Simulation summary

With r2SCAN, we obtain for a neutral Y-on-Na antisite (site 1 of 2) in Na2YScSe4 (space group P2/m) (32-atom cell, from the pure elements) a formation energy of -0.19 eV.
Calculations on trigonal Mn2 O6 Ti1 (space group #162) with PET-OMat-S (machine-learned potential) (remark: not the ground state) yield a lowest optical phonon at the zone centre (negative if imaginary) of 184.2 cm⁻¹.